First-principles data

BaZnIn (C2/m) was studied in HSE06, where its formation energy from the elements equals -0.37 eV atom⁻¹.